DFT results

1. orthorhombic Hf0.5Zr0.5O2(100) on amorphous SiO2, O vacancy (charge -2; 3.0 Å into the orthorhombic Hf0.5Zr0.5O2 from the interface; nearest its centre are Zr at 1.7 Å, Hf at 2.1 Å and Zr at 2.3 Å) in a stack: PBEsol on HSE06 geometries (remark: atoms' shifts narrowly missed their lab check; one small model of the interface; the alloy is an ordered stand-in) defect-induced initial-state Zr 3d core-level shift for one atom 1.7 Å from the defect center -1.03 eV, defect-induced initial-state Hf 4f core-level shift for one atom 2.1 Å from the defect center -0.37 eV, defect-induced initial-state Zr 3d core-level shift for one atom 2.3 Å from the defect center -0.89 eV, defect-induced initial-state Hf 4f core-level shift for one atom 2.4 Å from the defect center -0.86 eV, defect-induced initial-state O 1s core-level shift for one atom 2.5 Å from the defect center -0.45 eV, defect-induced chemical shift of the oxygen 1s binding energy (initial state, one atom, lower-valued of 2 environments at 2.6 Å from the defect centre) -0.53 eV
2. zinc blende AlN with Ca on 25% of the cation sites and Ge on 25% of the cation sites, stress-free, one quasi-random Al24Ca12Ge12N48 cell: r2SCAN+rVV10 (remark: not checked against measurements) energy relative to the wurtzite phase 100.5 meV per formula unit
3. bare (-111) surface of monoclinic ZrO2, surface Zr atom (bonded to 6 O, and to N of the adsorbate; 0.9 Å below the adsorbate-free surface's top heavy atom) beside intact adsorbed trisilylamine, surface coverage 0.75 nm⁻²: r2SCAN on r2SCAN+rVV10 geometries (remark: at best metastable, as a reacted form is lower) ground-state QTAIM charge of Zr 2.65 e, QTAIM charge of Zr in the presence of the core hole, including the hole's charge 2.67 e
4. zinc-blende Si0.5Ge0.5 [No. 216], Sb atom occupying a Si lattice site next to a B atom occupying a Ge lattice site, an ordered alloy, charge 0, C3v symmetry, local vibrational mode: the 3rd highest of 3, 2-fold degenerate, in a phonon gap: r²SCAN (remark: its lab check passed, but had no case like this) change in harmonic wavenumber when the defect's boron-11 atom is replaced by boron-10 1.6 cm^-1
5. hydroxylated (101) face of α-cristobalite SiO2 with 4.9 OH nm⁻² present as single silanols, band of the O-H stretch of weakly hydrogen-bonded OH bonded to Si (the highest in wavenumber of 3 such; 2 modes per cell) at the reacting site after the step Zr-O-H* + HfCl4 → Zr-O-HfCl3* + HCl (earlier: ZrCl4 binds at O-H and loses Cl as HCl, then H2O replaces the grafted group's Cl with OH, releasing HCl (three times)), cell area 1.6 nm²: r2SCAN+rVV10 (remark: not checked against measurements; the product may have lower forms) out-of-plane IR intensity per cell 26 km/mol
6. a-In-Zn-O (cation ratio In:Zn = 1:3), O atom (neighbours Zn at 1.96 Å (which has 4 O), Zn at 2.02 Å (3 O), Zn at 2.09 Å (4 O), In at 2.23 Å (6 O); 2.58 Å from the defect) at interstitial H (charge -1; as H on metal; nearest metals Zn at 1.6 Å, Zn at 1.7 Å, Zn at 2.7 Å, In at 2.9 Å and Zn at 3.2 Å): HSE06 ΔSCF on r2SCAN geometries (remark: not checked against measurements; a learned potential made the glass; usually not the lowest form at this charge; includes a lasting rearrangement of the glass; without the cell's charged background, about 0.2 eV higher per unit of positive charge) O 1s core-level shift (CLS) from the mean O binding energy in the pristine film -0.35 eV
7. Zr substituting for Hf at the (101) twin boundary in monoclinic HfO2, substituting for Hf 3.4 Å from the boundary plane, charge 0, one solute atom per 0.82 nm²: r²SCAN (remark: not checked against measurements) solute segregation energy, referenced to a substitutional site in bulk HfO2 (negative values favour segregation) -0.01 eV
8. the reaction Ta(CH3)2(NH2)Cl2* → Ta(CH3)2(NH)Cl2* + H* on N-terminated ε-TaN(10-11): r2SCAN+rVV10//rev-vdW-DF2 (remark: the same calculation in rev-vdW-DF2 missed its lab check; a bond is so stretched that an adsorbate may be little more than its pieces; the barrier may be far too high, as the path may not begin at the reactant's lowest pose) activation barrier relative to the adsorbed reactant 1.50 eV